Calculated properties

DFT-HSE06 run on AgCuInY (No. 216), (110) facet, thickness t = 4.8 Å finished: work function φ = 3.52 eV
PET-OMAD-S (machine-learned potential) run on C₄Nb₂TiW (No. 160) finished: lowest Γ-point phonon frequency excluding acoustic modes (imaginary reported as negative) = 78.77 cm⁻¹
DFT-r2SCAN run on FeMgPtRh (No. 216), (110) facet, thickness t = 4.3 Å finished: net magnetization = 1.08 μB per atom
DFT-r2SCAN run on CuInO₈W₂ (No. 3), neutral W vacancy (VW) (site 2 of 2), 24-atom supercell, elemental reference states finished: formation energy = 12.71 eV
PET-MAD-S 1.6 (machine-learned potential) run on As₂La₃S (No. 164) finished: elastic stiffness coefficient c44 = 56.56 GPa, Poisson's ratio (Hill) = 0.233, polycrystalline longitudinal elastic wave velocity v_l = 4.489 km s⁻¹, isotropic aggregate V_S = 2.649 km s⁻¹, Θ_D (elastic) = 287.7 K
AM05 run on Al₄MgY (No. 164) finished: mean density of states in a window of roughly ±0.4 eV centred on E_F = 0.465 states/eV per atom
DSH run on CuWO3F2 (P21/m), Ag substituting for Cu, 1 in 4 finished: computed energy of the lowest unoccupied state relative to the highest occupied state = 4.128 eV, cell spin magnetic moment = 4 μ_B, highest spin magnetic moment among all atomic sites = 0.906 μ_B
PET-OMat-S (machine-learned potential) run on AsNa₂Tl (No. 11) finished: bulk modulus = 17 GPa
DFT-r2SCAN run on Ir₅Ru (No. 65), neutral Ir vacancy (VIr) (site 1 of 3), Ru-rich case, periodic cell with 36 atoms (remark: doubtful) finished: formation energy = 2.56 eV
r2SCAN+D3(BJ) run on Pt5PdGe2Si (Amm2), (010) surface, 17.1 Å film finished: work function φ = 5.01 eV
DFT-PBEsol run on SiTi₂Zn₅ (No. 55) finished: Θ_D (elastic) = 471.9 K
HISS run on PdSbZr (No. 62), (001) facet, thickness t = 4.0 Å finished: mean density of states in a window of roughly ±0.2 eV centred on E_F = 0.481 states/eV per atom
r2SCAN+rVV10 run on La2Ir2Pt4Zn (C2/m) finished: mean density of states in a window of roughly ±0.4 eV centred on E_F = 0.737 states/eV per atom
DFT-r2SCAN run on SrH4N2 (Fddd) finished: a-axis lattice constant = 7.711 Å, unit-cell parameter b = 7.713 Å, lattice parameter c = 11.05 Å
DFT-PBEsol run on chalcopyrite AgInS₂ (No. 122), vanadium substituting for Ag, doped with 25% vanadium (remark: doubtful: the moment doesn't fit the electron count, so bands are partly filled on this k-mesh) finished: cell spin magnetic moment = 2.332 μ_B, highest spin magnetic moment among all atomic sites = 1.693 μ_B
DFT-HSE06 run on Ag₃Al₄Zn₄ (No. 2), (100) facet, thickness t = 14.1 Å finished: computed E_g = 0.00 eV
optB86b-vdW run on Ca₃Ge₂Ni₇ (No. 166) finished: mean density of states in a window of roughly ±0.4 eV centred on E_F = 0.603 states/eV per atom
B3PW91 run on CsNa₂SbSe₄ (No. 121), neutral Sb-on-Na antisite defect (SbNa), supercell of 32 atoms finished: computed energy of the lowest unoccupied state relative to the highest occupied state = 1.305 eV
TM run on AsB₂Ta₃ (No. 194) finished: mean density of states in a window of roughly ±0.4 eV centred on E_F = 0.214 states/eV per atom
DFT-HSE06 run on I₄In₂Sr (No. 12), (100) facet, thickness t = 12.2 Å finished: computed E_g = 3.15 eV
r2SCAN+D3(BJ) run on PH4I (P4/nmm), sheet, 1 layer finished: cleavage energy = 0.49 J m⁻²
DFT (LDA) run on Cd2HgS2Se (I-4m2), neutral Se-on-S antisite, 30-atom cell, from the pure elements (remark: doubtful: it includes the strain energy of another functional's geometry) finished: formation energy = 0.09 eV
r2SCAN+D3(BJ)-ATM run on Pt3Se4Te2 (Cm) finished: cell volume per atom = 22.3 Å3/atom
DFT-HSE06 run on Ca4CdAg3 (Im-3m) finished: bulk modulus = 33 GPa
PBEsol+DMFT run on Ir₂Si (No. 62), Fe substituting for Si (FeSi), substitution level 1/8 finished: largest local d moment surviving at long times in the paramagnet = 2.584 μ_B, maximum short-time (τ = 0) d-shell moment = 2.815 μ_B
DFT-PBEsol run on Sc3Ga, (10-10) film, about 11 Å thick, with Ti for the outermost Sc (remark: doubtful) finished: mean density of states in a window of roughly ±0.2 eV centred on E_F = 1.292 states/eV per atom
DFT-HSE06 run on Mg₃Se₂Te (No. 9) finished: minimum distance between any two atoms = 2.577 Å
DFT-r2SCAN run on FePtTa₄ (No. 124), (101) facet, thickness t = 7.9 Å finished: work function φ = 4.36 eV
HSEsol run on NiO₆PtSr₂ (No. 148), (11-20) facet, thickness t = 5.6 Å (remark: doubtful: it includes the strain energy of another functional's geometry) finished: specific surface energy = 1.05 J m⁻²
PBEsol+SOC run on L21 AlCo₂Mn finished: net magnetization = 1.00 μB per atom; vs experimental value: saturation moment per atom = 1 μB
PET-MAD-S 1.6+D3(BJ) (machine-learned potential) run on Br₆Cu₂Te (No. 148) finished: cell volume per atom = 27.9 Å3/atom
DFT-PBEsol run on Au₁₂Cu₃Zn (No. 123), neutral Cu-on-Au antisite defect (CuAu) (site 5 of 5), 32-atom supercell, elemental reference states finished: formation energy = 0.04 eV